{"compound": "Mn7FeO10Cl3", "space_group": "No. 225", "method": "DFT-HSE06", "calculated band gap [eV]": 2.9}